Calculated properties

otherwise H-covered Si(001)-2×1, band of the symmetric Ge-H stretch of GeH2 bonded to two Ge (one mode per cell) at the reacting site after the step Ge2H6(g) → Ge2H5* + H* (at the two atoms of one dimer (bare Si and bare Ge)), 2.4 nm² cell / rev-vdW-DF2 (remark: the product may have lower forms) / wave number (harmonic): 2016 1/cm